Calculated properties

Formula, Symmetry, Method, Remark, Result
RuNiGe2, P4/mmm, MACE-MPA-0 (machine-learned potential), -, second-order elastic constant C44 9.83 GPa; Poisson's ratio (Voigt–Reuss–Hill average) 0.436; longitudinal wave velocity of the polycrystalline aggregate 4.677 km/s; transverse acoustic velocity vT in polycrystalline form 1.572 km/s; ΘD (elastic) 224.0 K
Tl2CdZnF6, "P4/mmm, tetragonal", SevenNet-0 (machine-learned potential), -, second-order elastic constant C44 17.94 GPa; Poisson's ratio (Voigt–Reuss–Hill average) 0.332; longitudinal wave velocity of the polycrystalline aggregate 3.544 km/s; transverse acoustic velocity vT in polycrystalline form 1.778 km/s; ΘD (elastic) 232.8 K
In3Al3NP5, P3m1, GFN1-xTB (tight binding), -, "second-order elastic constant C44 22.78 GPa; Poisson's ratio (Voigt–Reuss–Hill average) 0.322; hardness (Vickers, empirical estimate) 4.246 GPa; longitudinal wave velocity of the polycrystalline aggregate 5.393 km/s; transverse acoustic velocity vT in polycrystalline form 2.763 km/s; ΘD (elastic) 327.2 K"
MgB2GeN4, "I-42m, tetragonal", PET-OMat-S (machine-learned potential), -, second-order elastic constant C44 154.1 GPa; Poisson's ratio (Voigt–Reuss–Hill average) 0.259; longitudinal wave velocity of the polycrystalline aggregate 9.883 km/s; transverse acoustic velocity vT in polycrystalline form 5.636 km/s; ΘD (elastic) 908.4 K
Ga4NP2Sb, P-4m2, SevenNet-l3i5 (machine-learned potential), -, "second-order elastic constant C44 33.57 GPa; Poisson's ratio (Voigt–Reuss–Hill average) 0.336; hardness (Vickers, empirical estimate) 4.129 GPa; longitudinal wave velocity of the polycrystalline aggregate 4.741 km/s; transverse acoustic velocity vT in polycrystalline form 2.355 km/s; ΘD (elastic) 289.6 K"
Mg2Zn3S2Te3, R3m, PET-MAD-S 1.6 (machine-learned potential), -, second-order elastic constant C44 17.84 GPa; Poisson's ratio (Voigt–Reuss–Hill average) 0.308; longitudinal wave velocity of the polycrystalline aggregate 4.215 km/s; transverse acoustic velocity vT in polycrystalline form 2.221 km/s; ΘD (elastic) 248.5 K
NbCu3, "I4/mmm, tetragonal", PET-OMat-S (machine-learned potential), -, second-order elastic constant C44 87.05 GPa; Poisson's ratio (Voigt–Reuss–Hill average) 0.372
Mn2P, "P4/nmm, tetragonal", HSE, not the ground state; doubtful, second-order elastic constant C44 44.92 GPa; Poisson's ratio (Voigt–Reuss–Hill average) 0.220
Ta8Pd, "I4/mmm, tetragonal", PET-MAD-S 1.6 (machine-learned potential), -, second-order elastic constant C44 72.49 GPa; Poisson's ratio (Voigt–Reuss–Hill average) 0.337; longitudinal wave velocity of the polycrystalline aggregate 3.804 km/s; transverse acoustic velocity vT in polycrystalline form 1.887 km/s; ΘD (elastic) 242.4 K
MgPt2Ga, "I4/mmm, tetragonal", PET-OMat-S (machine-learned potential), -, second-order elastic constant C44 65.36 GPa; Poisson's ratio (Voigt–Reuss–Hill average) 0.335; longitudinal wave velocity of the polycrystalline aggregate 4.127 km/s; transverse acoustic velocity vT in polycrystalline form 2.054 km/s; ΘD (elastic) 275.9 K
MoSiC2, "P6_3mc, hexagonal", SevenNet-l3i5 (machine-learned potential), -, second-order elastic constant C44 29.44 GPa; Poisson's ratio (Voigt–Reuss–Hill average) 0.391; longitudinal wave velocity of the polycrystalline aggregate 8.186 km/s; transverse acoustic velocity vT in polycrystalline form 3.467 km/s; ΘD (elastic) 516.4 K
Ta2NbWS6, "R3, rhombohedral", PET-OMAD-S (machine-learned potential), -, second-order elastic constant C44 131.0 GPa; Poisson's ratio (Voigt–Reuss–Hill average) 0.268; longitudinal wave velocity of the polycrystalline aggregate 5.574 km/s; transverse acoustic velocity vT in polycrystalline form 3.136 km/s; ΘD (elastic) 403.6 K